First-principles data

LC-ωPBE-D3(BJ)/SMD//B3LYP-D4 gives the aqueous reaction Si(NHSiH3)2F-NHSiH3 + HF + CH3COOH (Si–N cleavage, silicon nitride cluster model) (3 further explicit waters, etchant at 1 mol/L, its parts already together, associative path) (remark: this method missed its lab check) a G_rel of the reactant complex (RC) at 25 °C, with the infinitely separated reactants set to zero of 29.7 kJ/mol, a G(TS1) − G(separated reactants) for Si–F formation at 25 °C of 49.2 kJ/mol, a Gibbs free energy of the first intermediate (adduct) relative to the separated reactants at 25 °C of 24.9 kJ/mol, a Gibbs energy ΔG of the 2nd intermediate (addition complex) relative to the infinitely separated reactants at 25 °C of -9.9 kJ/mol, an Int3 adduct free energy vs. free reactants (25 °C) of -11.2 kJ/mol and a free energy at 25 °C of the third activated complex (cleavage of the Si-N bond) with the separated reactants taken as zero of 7.8 kJ/mol. r2SCAN+rVV10//rev-vdW-DF2 predicts that CH3C(CH3)O/Cu(111) (remark: the same calculation in rev-vdW-DF2 missed its lab check) has a binding energy to the surface (negative if bound) of -0.64 eV and a ΔE_form with CH4, H2O and H2 gases as the energy reference of 2.59 eV.